| Crystal | Symmetry | Functional | Result |
|---|---|---|---|
| cobalt phosphide (CoP) | #36 | DFT (r2SCAN) | colour CIELAB (L*) 76; colour CIELAB (a*) 2; colour CIELAB (b*) 2; colour CIELAB (C*) 3 |
| silver copper aluminum oxide (Ag2CuAlO4) | #10 | DFT (r2SCAN) | formation energy -1.35 eV per atom |
| scandium rhodium silicide (Sc2Rh5Si3) | #36 | DFT (r2SCAN) | plasma frequency 2.05 eV; rms Fermi velocity 2.57 ×10⁵ m/s; resistivity times mean free path 31.8 ×10⁻¹⁶ Ω m²; lowest plasma frequency 0.81 eV; highest plasma frequency 2.69 eV; resistivity times mean free path along best axis 19.7 ×10⁻¹⁶ Ω m² |
| Ta-Ni compound TaNi5 | #216 | DFT (r2SCAN) | elastic constant (C11) 386 GPa; elastic constant (C12) 173 GPa; elastic constant (C44) 125 GPa |